chalcopyrite magnesium silicon phosphide, carriers: electrons
functional: HSE06 with spin-orbit coupling where it matters, over all directions
electron band mass: 0.36 m₀

rhombohedral ScGeSe3 (R-3, No. 148)
functional: r²SCAN
electron band mass: 1.02 m₀